{"formula": "VMnRuGe", "sg": "F4̄3m", "xc": "DFT (r2SCAN)", "net magnetic moment μ [Bohr magnetons per atom]": 0.0}
{"formula": "SrZnOTe", "sg": "P63mc", "xc": "hybrid DFT (HSE06)", "net magnetic moment μ [Bohr magnetons per atom]": 0.0}
{"formula": "MnP-type iron monoarsenide", "xc": "DFT (r2SCAN)", "net magnetic moment μ [Bohr magnetons per atom]": 0.0}
{"formula": "RbLi₂BaH₅", "sg": "P4/mmm", "xc": "DFT (PBE)", "net magnetic moment μ [Bohr magnetons per atom]": 0.0}
{"formula": "AgCuF5", "sg": "P-1", "xc": "hybrid DFT (HSE06)", "net magnetic moment μ [Bohr magnetons per atom]": 0.0}
{"formula": "rock-salt ZrSe", "sg": "Fm-3m", "xc": "r2SCAN+rVV10", "net magnetic moment μ [Bohr magnetons per atom]": 0.0}
{"formula": "CdBrF", "sg": "Pnma", "xc": "HSEsol", "net magnetic moment μ [Bohr magnetons per atom]": 0.0}
{"formula": "Cs₂NaTaS₄", "sg": "Fddd", "xc": "DFT (r2SCAN)", "net magnetic moment μ [Bohr magnetons per atom]": 0.0}
{"formula": "Cs₂SrFeZr₂F₁₄", "sg": "Amm2", "xc": "r2SCAN+U", "remark": "the magnetic order is undecided", "net magnetic moment μ [Bohr magnetons per atom]": 0.2}
{"formula": "half-Heusler HfRhAs", "sg": "F-43m", "xc": "DFT (r2SCAN)", "net magnetic moment μ [Bohr magnetons per atom]": 0.0}
{"formula": "NpPd₃Be₂", "sg": "P6/mmm", "xc": "DFT (PBE)", "net magnetic moment μ [Bohr magnetons per atom]": 0.7}
{"formula": "LaEu₂Be₂Si₄", "sg": "Amm2", "xc": "DFT (r2SCAN)", "net magnetic moment μ [Bohr magnetons per atom]": 1.7}
{"formula": "TlFeCl₆", "sg": "R3̄", "xc": "r2SCAN+U", "net magnetic moment μ [Bohr magnetons per atom]": 0.0}
{"formula": "strontium nitride bromide (Sr₂NBr)", "sg": "P3̄m1", "xc": "r2SCAN+rVV10", "net magnetic moment μ [Bohr magnetons per atom]": 0.0}
{"formula": "Ti2NiIr", "sg": "Fm-3m", "xc": "DFT (r2SCAN)", "net magnetic moment μ [Bohr magnetons per atom]": 0.0}
{"formula": "Cr3SCl7", "sg": "P3m1", "xc": "r2SCAN+rVV10", "remark": "the magnetic order is undecided", "net magnetic moment μ [Bohr magnetons per atom]": 0.8}
{"formula": "CsInI₃", "sg": "Pm3̄m", "xc": "r2SCAN+rVV10", "net magnetic moment μ [Bohr magnetons per atom]": 0.0}
{"formula": "promethium sesquioxide (Pm₂O₃)", "sg": "P3̄m1", "xc": "DFT (r2SCAN)", "remark": "4f moments left out", "net magnetic moment μ [Bohr magnetons per atom]": 0.0}
{"formula": "Cs3TeI", "sg": "Pm-3m", "xc": "r2SCAN+rVV10", "net magnetic moment μ [Bohr magnetons per atom]": 0.0}
{"formula": "titanium(II) fluoride (TiF₂)", "sg": "Fm3̄m", "xc": "r2SCAN+U", "remark": "the magnetic order is undecided", "net magnetic moment μ [Bohr magnetons per atom]": 0.7}
{"formula": "Li₁₂Al₂Si₃", "sg": "R3̄m", "xc": "DFT (PBE)", "net magnetic moment μ [Bohr magnetons per atom]": 0.0}
{"formula": "NaRh₂H₆", "sg": "P6̄m2", "xc": "DFT (r2SCAN)", "remark": "the magnetic order is undecided", "net magnetic moment μ [Bohr magnetons per atom]": 0.1}
{"formula": "Co-monticellite (CaCoSiO₄)", "xc": "DFT (r2SCAN)", "remark": "the magnetic order is undecided", "net magnetic moment μ [Bohr magnetons per atom]": 0.4}
{"formula": "RbInH2", "sg": "I4/m", "xc": "DFT (r2SCAN)", "net magnetic moment μ [Bohr magnetons per atom]": 0.0}